Computed values

We ran DFT (r2SCAN) on Ba4Ag3AuAs2P2 [Imm2] and found that its excess enthalpy over a mechanical mixture of P-6m2 Ba2Ag2AsP and P-6m2 Ba2Au2AsP is 2.202 meV atom⁻¹.